DFT results

Calculations on Al2PN (space group P4/mmm, No. 123) with PBEsol yield an electronic density of states near the Fermi level (within about 0.4 eV) of 0.180 states/eV per atom and an AlN–AlP mixing energy (Fm-3m endmembers as reference) of 609.4 meV per atom. Calculations on the (010) surface of MgCdSSe (space group Pmc21) (21.5 Å film) with r²SCAN+D4 yield a specific surface energy of 0.48 J/m^2. With HSE06, we obtain for Sc2GaF9 (space group P-3m1) (remark: doubtful: it includes the strain energy of another functional's geometry) a ScF3–GaF3 mixing energy (Pm-3m endmembers as reference) of -7.721 meV per atom. With LDA, we obtain for a free-standing 2D crystal of AgNb2F12 a work function Φ of 8.63 eV. Calculations on a neutral S monovacancy (VS) in ZrSHCl (space group R3m, No. 160) (vs. pure elements, 28 atoms/cell) with r²SCAN+rVV10 (remark: doubtful: it includes the strain energy of another functional's geometry) yield an E_f of 3.61 eV. Calculations on a Ga-for-Zn substitution (GaZn) (site 2 of 4) in Zn4Mg2S5Se (space group Cm, No. 8) (1 in every 12 substituted) with HSE06 (remark: doubtful) yield a net μ_spin per cell of 1 Bohr magnetons. Calculations on a Cd-for-Al substitution (CdAl) in 211 MAX phase AlNb2C (25% Cd-doped) with r²SCAN yield a unit cell dimension a of 3.124 angstrom, a lattice parameter c of 14.11 angstrom, an average distance from the impurity site to the 12 nearest atoms of 3.100 angstrom and an atomic volume change ΔΩ/Ω0 of 2.510 %. With r²SCAN, we obtain for a neutral Si vacancy (next to 2 Co, 4 Ni and 3 Pt) in CoPt4Ni3Si4 (space group Pm) (24-atom cell, from the pure elements) an E_f of 2.81 eV. Calculations on a free-standing 2D crystal of TlBr (space group Cmcm, No. 63) (2 monolayers) with rev-vdW-DF2 yield a calculated VBM–CBM gap of 2.47 eV. In the lab, bulk TlBr (cubic, Pm-3m) shows a band gap of 2.68 eV (298 K). With r²SCAN, we obtain for V6Ti2C4As3P (space group Cm, No. 8) a heat of formation of -0.80 eV/atom. With PET-OMat-S+D3(BJ) (machine-learned potential), we obtain for BiSbSe2Te (space group R3m, No. 160) an atomic volume of 29.2 Å³/atom. Calculations on a (100) slab of Ir4Ru (space group I4/m, No. 87) (12.1-Å-thick slab) with r²SCAN yield a specific surface energy of 3.55 J/m^2. With SCAN, we obtain for a neutral Ag monovacancy (VAg) (site 1 of 2) in SnCdAg2S4 (space group Pm, No. 6) (vs. pure elements, 32 atoms/cell) (remark: doubtful: it includes the strain energy of another functional's geometry) an E_f of 0.97 eV. Calculations on a (010) slab of GaAl2P2As (space group Imm2, No. 44) (7.8-Å-thick slab) with LDA yield a calculated minimum direct band gap of 1.640 eV. Calculations on a (100) slab of Co2CsP2 (space group I4/mmm, No. 139) (3.6-Å-thick slab) with LDA yield an electronic density of states near the Fermi level (within about 0.2 eV) of 1.115 states/eV per atom. Calculations on NiCoScGe2 (space group I-4m2, No. 119) with PET-OMat-S (machine-learned potential) yield an arithmetic mean of the Voigt and Reuss shear moduli of 46.69 GPa, a VRH-averaged elastic modulus E of 124.7 GPa, an elastic tensor component C11 of 155.6 GPa, an elastic tensor component C12 of 92.05 GPa, an elastic tensor component C13 of 113.1 GPa and an elastic tensor component C33 of 213.7 GPa. Calculations on Cl substituting for Se in CdHg2S2Se (space group Cmc21) (1 in 6) with HSE06 yield a calculated largest eigenvalue gap in the neighborhood of the Fermi level of 0.766 eV and a calculated energy gap between occupied and unoccupied states of 0.000 eV. With HSE06, we obtain for Ga3PdLa3Ge2 (space group P-62m, No. 189) a calculated VBM–CBM gap of 0.00 eV. With optB88-vdW, we obtain for neutral Al on the Pt site (AlPt) in Al4Ni3Pt (space group I4/mmm, No. 139) (vs. pure elements, 32 atoms/cell) (remark: doubtful: it includes the strain energy of another functional's geometry) an E_f of 2.54 eV. With optB88-vdW, we obtain for SnAg2BeS4 (space group I-42m, No. 121) a calculated largest eigenvalue gap in the neighborhood of the Fermi level of 0.410 eV and a calculated energy gap between occupied and unoccupied states of 0.410 eV. Calculations on a N-for-O substitution (NO) (4-fold site) in WHgO4 (space group C2/c, No. 15) (1 in every 16 substituted) with HSE06 yield a calculated largest eigenvalue gap in the neighborhood of the Fermi level of 2.349 eV, a calculated energy gap between occupied and unoccupied states of 2.349 eV, a net μ_spin per cell of 1 Bohr magnetons and a largest single-site spin moment (m_max) of 0.714 Bohr magnetons. With r²SCAN, we obtain for a (10-10) slab of NiCo5Fe6 (space group P-3m1, No. 164) (10.3-Å-thick slab) an electronic density of states near the Fermi level (within about 0.2 eV) of 0.555 states/eV per atom and a spin polarisation near the Fermi level of -53.02 %. Calculations on Sb substituting for Sn (next to 4 S and 2 Se) in ZrSnS3Se (space group C2/m) (1 in 4) with LDA (remark: doubtful: it includes the strain energy of another functional's geometry) yield an energy of substitution of 0.46 eV. With r²SCAN+D3(BJ), we obtain for a free-standing 2D crystal of Ga2SeS (space group P2/m, No. 10) (2 monolayers) a calculated minimum direct band gap of 2.151 eV. With PBEsol, we obtain for a (001) slab of Ni5Ru (space group Pmmn, No. 59) (10.0-Å-thick slab) an electronic density of states near the Fermi level (within about 0.2 eV) of 1.627 states/eV per atom, a spin polarisation near the Fermi level of -33.58 % and a largest single-site spin moment (m_max) of 1.547 Bohr magnetons. Calculations on the (110) surface of BeCN2 (space group I-42d) (5.4 Å film) with HSEsol yield a calculated minimum direct band gap of 6.168 eV. With PBEsol, we obtain for a S-for-O substitution (SO) (site 3 of 4) in BiY3O7 (space group Cmcm, No. 63) (1 in every 28 substituted) an energy of substitution of 3.72 eV. Calculations on a thin (010)-oriented layer of Cs2HOCl (slab thickness of about 9 Å, indexed in the ordered cell, Cs atoms nearest the surface replaced with Rb) with HSE06 yield a calculated minimum direct band gap of 4.655 eV. Calculations on Ga8AgCu3V2Zr2 (space group Fmm2, No. 42) with MACE-MPA-0 (machine-learned potential) yield an arithmetic mean of the Voigt and Reuss shear moduli of 43.13 GPa, a VRH-averaged elastic modulus E of 113.2 GPa, a largest normal-mode wavenumber at the simulation cell's Brillouin-zone center of 222.3 cm-1, a ZrVCu2Ga4–ZrVAg2Ga4 mixing energy (P4mm endmembers as reference) of 11.54 meV per atom, a Hill-averaged Poisson ratio of 0.312 and an isotropic aggregate VP of 4.644 km/s. With PBEsol, we obtain for the (100) surface of HfAg3 (space group P4/nmm) (4.8 Å film) a work function Φ of 4.04 eV. Calculations on InScS2 (space group P6_3/mmc, No. 194) with PBEsol yield a heat of formation of -1.36 eV/atom. Calculations on Cu2RhMg3 (space group P-3m1, No. 164) with PBEsol yield a bulk modulus B0 of 92 GPa.